When the vapor-phase oxidative addition (OA) step RhCl(CO) + H2 → RhH2Cl(CO) is calculated with transition-state theory with Eckart tunneling on ωB97M-V//ωB97X-D3(BJ) (remark: this method missed its lab check on rates; spin-contaminated; needs a change of spin, so may be far slower; may be far slower at low pressure), the log10 of the high-pressure-limit rate constant (cm³ molecule⁻¹ s⁻¹) for the singlet pathway at 100 °C is -11.7, the log10 of the high-pressure-limit rate constant (cm³ molecule⁻¹ s⁻¹) for the singlet pathway at 200 °C is -11.0, the log10 of the high-pressure-limit rate constant (cm³ molecule⁻¹ s⁻¹) for the singlet pathway at 300 °C is -10.6 and the log10 of the high-pressure-limit rate constant (cm³ molecule⁻¹ s⁻¹) for the singlet pathway at 400 °C is -10.2.

We ran transition-state theory with Eckart tunneling on CCSD(T)//ωB97X-D3(BJ) on the InCl2 + SiH3Cl abstraction channel of the gas-phase InCl3 + SiH3 reaction (remark: this method's rates of abstraction were about tenfold off measurements; overstated, as the saddle lies below the reactants; its basis overbinds saddles with such heavy atoms, so the barrier is probably too low) and found that its log10 rate constant (cm3 molecule-1 s-1, 100 °C, high-P limit) is -10.7, its log10 rate constant (cm3 molecule-1 s-1, 200 °C, high-P limit) is -11.2, its log10 rate constant (cm3 molecule-1 s-1, 300 °C, high-P limit) is -11.5 and its log10 rate constant (cm3 molecule-1 s-1, 400 °C, high-P limit) is -11.7.

When the gas-phase ligand exchange Ru(C2H5)Cp(CO)2 + Al(CH3)2Cl → RuCpCl(CO)2 + Al(C2H5)(CH3)2 is calculated with transition-state theory with Eckart tunneling on PW6B95-D3(BJ)//ωB97X-D3(BJ) (remark: not checked against measurements), the log10 rate constant (cm3 molecule-1 s-1, 100 °C, high-P limit) is -31.0, the log10 rate constant (cm3 molecule-1 s-1, 200 °C, high-P limit) is -27.8, the log10 rate constant (cm3 molecule-1 s-1, 300 °C, high-P limit) is -25.7 and the log10 rate constant (cm3 molecule-1 s-1, 400 °C, high-P limit) is -24.2.

We ran transition-state theory with Eckart tunneling on r2SCAN-D4//ωB97X-D3(BJ) on the gas-phase ligand exchange ZrCl4 + SiH2Cl2 → ZrHCl3 + SiHCl3 (remark: not checked against measurements; a lower saddle may exist) and found that its log10 rate constant (cm3 molecule-1 s-1, 100 °C, high-P limit) is -28.9, its log10 rate constant (cm3 molecule-1 s-1, 200 °C, high-P limit) is -25.9, its log10 rate constant (cm3 molecule-1 s-1, 300 °C, high-P limit) is -23.9 and its log10 rate constant (cm3 molecule-1 s-1, 400 °C, high-P limit) is -22.5.

We ran transition-state theory with Eckart tunneling on r2SCAN-D4//ωB97X-D3(BJ) on the gas-phase reaction CH3CH2SH + cyclo[CH2SiH2CH2SiH2] → CH3CH2SSiH2CH2SiH2CH3 (second reactant: a molecular model of a carbosilane ring of two Si; surface modeled: a low-k organosilicate) (remark: not checked against measurements) and found that its log10 rate constant (cm3 molecule-1 s-1, 100 °C, high-P limit) is -35.3, its log10 rate constant (cm3 molecule-1 s-1, 200 °C, high-P limit) is -31.1, its log10 rate constant (cm3 molecule-1 s-1, 300 °C, high-P limit) is -28.2 and its log10 rate constant (cm3 molecule-1 s-1, 400 °C, high-P limit) is -26.2.

When the homogeneous gas-phase protolytic reaction between SiH2I2 and CH3OH producing SiHI2OCH3 and H2 is calculated with transition-state theory with Eckart tunneling on ωB97M-V//ωB97X-D3(BJ) (remark: this method missed its lab check on rates), the log10 rate constant (cm3 molecule-1 s-1, 100 °C, high-P limit) is -29.9, the log10 rate constant (cm3 molecule-1 s-1, 200 °C, high-P limit) is -26.7, the log10 rate constant (cm3 molecule-1 s-1, 300 °C, high-P limit) is -24.6 and the log10 rate constant (cm3 molecule-1 s-1, 400 °C, high-P limit) is -23.0.

When the gas-phase protolysis RuCp2 + HCOOH → Ru(HCOO)Cp + CpH is calculated with transition-state theory with Eckart tunneling on r2SCAN-D4//ωB97X-D3(BJ) (remark: the same calculation in ωB97M-V missed its lab check on rates), the log10 rate constant (cm3 molecule-1 s-1, 100 °C, high-P limit) is -37.0, the log10 rate constant (cm3 molecule-1 s-1, 200 °C, high-P limit) is -32.0, the log10 rate constant (cm3 molecule-1 s-1, 300 °C, high-P limit) is -28.7 and the log10 rate constant (cm3 molecule-1 s-1, 400 °C, high-P limit) is -26.4.

When the homogeneous gas-phase protolytic reaction between Ga(CH3)3 and N2H4 producing Ga(NH2NH)(CH3)2 and CH4 is calculated with transition-state theory with Eckart tunneling on CCSD(T)//ωB97X-D3(BJ) (remark: the same calculation in ωB97M-V missed its lab check on rates; its basis overbinds saddles with such heavy atoms, so the barrier is probably too low), the log10 rate constant (cm3 molecule-1 s-1, 100 °C, high-P limit) is -22.3, the log10 rate constant (cm3 molecule-1 s-1, 200 °C, high-P limit) is -20.7, the log10 rate constant (cm3 molecule-1 s-1, 300 °C, high-P limit) is -19.5 and the log10 rate constant (cm3 molecule-1 s-1, 400 °C, high-P limit) is -18.5.

We ran transition-state theory with Eckart tunneling on r2SCAN-D4//ωB97X-D3(BJ) on the homogeneous gas-phase protolytic reaction between In(CH3)3 and HCOOH producing In(HCOO)(CH3)2 and CH4 (remark: the same calculation in ωB97M-V missed its lab check on rates; overstated, as the saddle lies below the reactants) and found that its log10 rate constant (cm3 molecule-1 s-1, 100 °C, high-P limit) is -9.5, its log10 rate constant (cm3 molecule-1 s-1, 200 °C, high-P limit) is -10.2, its log10 rate constant (cm3 molecule-1 s-1, 300 °C, high-P limit) is -10.9 and its log10 rate constant (cm3 molecule-1 s-1, 400 °C, high-P limit) is -11.4.

When the gas-phase protolysis Ru(C2H5)Cp(CO)2 + HI → RuCpI(CO)2 + C2H6 is calculated with transition-state theory with Eckart tunneling on ωB97M-V//ωB97X-D3(BJ) (remark: this method missed its lab check on rates), the log10 rate constant (cm3 molecule-1 s-1, 100 °C, high-P limit) is -22.3, the log10 rate constant (cm3 molecule-1 s-1, 200 °C, high-P limit) is -20.6, the log10 rate constant (cm3 molecule-1 s-1, 300 °C, high-P limit) is -19.4 and the log10 rate constant (cm3 molecule-1 s-1, 400 °C, high-P limit) is -18.5.

We ran transition-state theory with Eckart tunneling on r2SCAN-D4//ωB97X-D3(BJ) on the gas-phase reaction Al(CH3)3 + SiH3NHSiH3 → Al(N(SiH3)2)(CH3)2 + CH4 (second reactant: a molecular model of an imide bridge; surface modeled: silicon nitride) (remark: not checked against measurements) and found that its log10 rate constant (cm3 molecule-1 s-1, 100 °C, high-P limit) is -15.2, its log10 rate constant (cm3 molecule-1 s-1, 200 °C, high-P limit) is -15.2, its log10 rate constant (cm3 molecule-1 s-1, 300 °C, high-P limit) is -15.2 and its log10 rate constant (cm3 molecule-1 s-1, 400 °C, high-P limit) is -15.1.

We ran transition-state theory with Eckart tunneling on PBE0-D3(BJ)//ωB97X-D3(BJ) on the vapor-phase conversion of TiBr4 and SiH2I2 into TiBr3I and SiH2BrI by exchange of ligands (remark: not checked against measurements) and found that its log10 rate constant (cm3 molecule-1 s-1, 100 °C, high-P limit) is -27.6, its log10 rate constant (cm3 molecule-1 s-1, 200 °C, high-P limit) is -25.0, its log10 rate constant (cm3 molecule-1 s-1, 300 °C, high-P limit) is -23.2 and its log10 rate constant (cm3 molecule-1 s-1, 400 °C, high-P limit) is -21.9.

We ran transition-state theory with Eckart tunneling on r2SCAN-D4//ωB97X-D3(BJ) on gas-phase abstraction from AlH(CH3)2 by atomic hydrogen to form Al(CH3)2 and H2 (remark: in ωB97M-V at 300 °C it's limited by collisions, so only an upper bound; overstated, as the saddle lies below the reactants) and found that its log10 rate constant (cm3 molecule-1 s-1, 100 °C, high-P limit) is -8.7, its log10 rate constant (cm3 molecule-1 s-1, 200 °C, high-P limit) is -8.6, its log10 rate constant (cm3 molecule-1 s-1, 300 °C, high-P limit) is -8.6 and its log10 rate constant (cm3 molecule-1 s-1, 400 °C, high-P limit) is -8.5.

We ran transition-state theory with Eckart tunneling on r2SCAN-D4//ωB97X-D3(BJ) on the gas-phase reaction HfCp2Cl2 + HOSiH2OSiH2OH → Hf(OSiH2OSiH2OH)Cp2Cl + HCl (second reactant: a molecular model of a pair of neighbouring silanols; surface modeled: silica) (remark: not checked against measurements; a proton relay through the neighboring OH wasn't searched, and can be far lower; a lower saddle may exist; overstated, as the saddle lies below the reactants) and found that its log10 rate constant (cm3 molecule-1 s-1, 100 °C, high-P limit) is -15.9, its log10 rate constant (cm3 molecule-1 s-1, 200 °C, high-P limit) is -16.2, its log10 rate constant (cm3 molecule-1 s-1, 300 °C, high-P limit) is -16.4 and its log10 rate constant (cm3 molecule-1 s-1, 400 °C, high-P limit) is -16.6.

We ran transition-state theory with Eckart tunneling on PW6B95-D3(BJ)//ωB97X-D3(BJ) on the gas-phase reaction MoCl5 + cyclo[OSiH2OSiH2] → Mo(OSiH2OSiH2Cl)Cl4 (second reactant: a molecular model of a siloxane ring of two Si; surface modeled: silica) (remark: not checked against measurements; overstated, as the saddle lies below the reactants) and found that its log10 rate constant (cm3 molecule-1 s-1, 100 °C, high-P limit) is -9.9, its log10 rate constant (cm3 molecule-1 s-1, 200 °C, high-P limit) is -10.8, its log10 rate constant (cm3 molecule-1 s-1, 300 °C, high-P limit) is -11.5 and its log10 rate constant (cm3 molecule-1 s-1, 400 °C, high-P limit) is -11.9.

When the gas-phase protolysis Ir(acac)(CO)2 + HCOOH → Ir(HCOO)(CO)2 + Hacac (Hacac: acetylacetone (enol), acac: acetylacetonate) is calculated with transition-state theory with Eckart tunneling on PBE0-D3(BJ)//ωB97X-D3(BJ) (remark: the same calculation in ωB97M-V missed its lab check on rates; a lower saddle may exist), the log10 rate constant (cm3 molecule-1 s-1, 100 °C, high-P limit) is -18.7, the log10 rate constant (cm3 molecule-1 s-1, 200 °C, high-P limit) is -17.8, the log10 rate constant (cm3 molecule-1 s-1, 300 °C, high-P limit) is -17.2 and the log10 rate constant (cm3 molecule-1 s-1, 400 °C, high-P limit) is -16.7.

We ran transition-state theory with Eckart tunneling on ωB97M-V//ωB97X-D3(BJ) on the gas-phase ligand exchange Ni(tmeda)Cl2 + SiH2Cl2 → NiH(tmeda)Cl + SiHCl3 (tmeda: tetramethylethylenediamine) (remark: not checked against measurements) and found that its log10 rate constant (cm3 molecule-1 s-1, 100 °C, high-P limit) is -21.6, its log10 rate constant (cm3 molecule-1 s-1, 200 °C, high-P limit) is -20.5, its log10 rate constant (cm3 molecule-1 s-1, 300 °C, high-P limit) is -19.7 and its log10 rate constant (cm3 molecule-1 s-1, 400 °C, high-P limit) is -19.1.

When Al(CH3)3 + Si2H6 → Al(SiH3)(CH3)2 + SiH3CH3 (silylation, gas phase) is calculated with transition-state theory with Eckart tunneling on r2SCAN-D4//ωB97X-D3(BJ) (remark: not checked against measurements), the log10 rate constant (cm3 molecule-1 s-1, 100 °C, high-P limit) is -31.2, the log10 rate constant (cm3 molecule-1 s-1, 200 °C, high-P limit) is -27.7, the log10 rate constant (cm3 molecule-1 s-1, 300 °C, high-P limit) is -25.4 and the log10 rate constant (cm3 molecule-1 s-1, 400 °C, high-P limit) is -23.7.

When the gas-phase silylation Ta((CH3)3CN)(N(CH3)2)3 + SiH4 → Ta((CH3)3CN)(N(CH3)2)2(SiH3) + HN(CH3)2 is calculated with transition-state theory with Eckart tunneling on r2SCAN-D4//ωB97X-D3(BJ) (remark: not checked against measurements), the log10 rate constant (cm3 molecule-1 s-1, 100 °C, high-P limit) is -28.0, the log10 rate constant (cm3 molecule-1 s-1, 200 °C, high-P limit) is -24.7, the log10 rate constant (cm3 molecule-1 s-1, 300 °C, high-P limit) is -22.6 and the log10 rate constant (cm3 molecule-1 s-1, 400 °C, high-P limit) is -21.0.

We ran transition-state theory with Eckart tunneling on r2SCAN-D4//ωB97X-D3(BJ) on the gas-phase abstraction PtCl2(CO)2 + H → PtCl(CO)2 + HCl (remark: not checked against measurements; in ωB97M-V at 300 °C it's limited by collisions, so only an upper bound; overstated, as the saddle lies below the reactants; strong spin-orbit coupling is left out) and found that its log10 rate constant (cm3 molecule-1 s-1, 100 °C, high-P limit) is -8.7, its log10 rate constant (cm3 molecule-1 s-1, 200 °C, high-P limit) is -8.6, its log10 rate constant (cm3 molecule-1 s-1, 300 °C, high-P limit) is -8.6 and its log10 rate constant (cm3 molecule-1 s-1, 400 °C, high-P limit) is -8.5.

When the gas-phase oxidative addition Ru(PhEt) + H2O → RuH(PhEt)(OH) (PhEt: ethylbenzene) is calculated with transition-state theory with Eckart tunneling on r2SCAN-D4//ωB97X-D3(BJ) (ωB97X-V for some structures) (remark: the same calculation in ωB97M-V missed its lab check on rates; needs a change of spin, so may be far slower; may be far slower at low pressure), the log10 of the high-pressure-limit rate constant (cm³ molecule⁻¹ s⁻¹) for the singlet pathway at 100 °C is -13.1, the log10 of the high-pressure-limit rate constant (cm³ molecule⁻¹ s⁻¹) for the singlet pathway at 200 °C is -13.3, the log10 of the high-pressure-limit rate constant (cm³ molecule⁻¹ s⁻¹) for the singlet pathway at 300 °C is -13.3 and the log10 of the high-pressure-limit rate constant (cm³ molecule⁻¹ s⁻¹) for the singlet pathway at 400 °C is -13.3.

We ran transition-state theory with Eckart tunneling on ωB97M-V//ωB97X-D3(BJ) on the gas-phase oxidative addition RhCl(CO) + H2O → RhH(OH)Cl(CO) (remark: this method missed its lab check on rates; needs a change of spin, so may be far slower; may be far slower at low pressure) and found that its log10 of the high-pressure-limit rate constant (cm³ molecule⁻¹ s⁻¹) for the singlet pathway at 100 °C is -21.7, its log10 of the high-pressure-limit rate constant (cm³ molecule⁻¹ s⁻¹) for the singlet pathway at 200 °C is -19.8, its log10 of the high-pressure-limit rate constant (cm³ molecule⁻¹ s⁻¹) for the singlet pathway at 300 °C is -18.5 and its log10 of the high-pressure-limit rate constant (cm³ molecule⁻¹ s⁻¹) for the singlet pathway at 400 °C is -17.6.

When Al(CH3)2Cl + SiH4 → Al(SiH3)(CH3)2 + HCl (silylation, gas phase) is calculated with transition-state theory with Eckart tunneling on PBE0-D3(BJ)//ωB97X-D3(BJ) (remark: not checked against measurements), the log10 rate constant (cm3 molecule-1 s-1, 100 °C, high-P limit) is -33.2, the log10 rate constant (cm3 molecule-1 s-1, 200 °C, high-P limit) is -28.9, the log10 rate constant (cm3 molecule-1 s-1, 300 °C, high-P limit) is -26.0 and the log10 rate constant (cm3 molecule-1 s-1, 400 °C, high-P limit) is -23.9.

We ran transition-state theory with Eckart tunneling on ωB97M-V//ωB97X-D3(BJ) on vapor-phase N2H4 addition to WOCl4 producing W(NH2NH)(OH)Cl4 (remark: not checked against measurements; may be far slower at low pressure) and found that its log10 rate constant (cm3 molecule-1 s-1, 100 °C, high-P limit) is -20.5, its log10 rate constant (cm3 molecule-1 s-1, 200 °C, high-P limit) is -19.6, its log10 rate constant (cm3 molecule-1 s-1, 300 °C, high-P limit) is -18.8 and its log10 rate constant (cm3 molecule-1 s-1, 400 °C, high-P limit) is -18.2.